compound; system; theory; remark; Al 2p3/2 binding energy (referenced to the vacuum level of the adsorbate-free surface, calibrated to one measured line) [eV]
chlorinated α-Al2O3(0001) slab with a terminal Cl density of 5.1 nm⁻² and a bridging OH density of 5.1 nm⁻²; "surface Al atom (bonded to 5 O; 4.1 Å below the adsorbate-free surface's top heavy atom) beside the adsorbed product of the step O-H* + SiH(NMe2)3 → O-SiH(NMe2)2* + HNMe2, coverage 0.73 per nm²"; HSE06 ΔSCF on r2SCAN+rVV10 geometries; "its lab check passed, but had no case like this; its calibration, in a metal, may not carry over; the product may have lower forms"; 81.44